| compound | system | functional | remark | reaction enthalpy at 298 K [eV] |
|---|---|---|---|---|
| reaction MoI4(g) + 4/3 SiH3CH3(g) → Mo(s) + 4/3 SiI3CH3(g) + 2 H2(g) | - | ωB97M(2) with measured sublimation enthalpies | the same calculation in ωB97M-V missed its lab check | -2.53 |
| reaction Ru(PhEt)(chd)(g) + 16 N2O(g) → Ru(s) + C6H6(g) + 8 CO2(g) + 6 H2(g) + 16 N2(g) | PhEt: ethylbenzene, chd: 1,3-cyclohexadiene | ωB97M-V with measured sublimation enthalpies | this method missed its lab check | -48.21 |
| reaction Ir(MeCp)(cod)(g) + 127/8 O2(g) → Ir(s) + 14 CO2(g) + 23/4 H2(g) + 15/4 H2O(g) | cod: 1,5-cyclooctadiene | ωB97M(2) with measured sublimation enthalpies | the same calculation in ωB97M-V missed its lab check | -66.29 |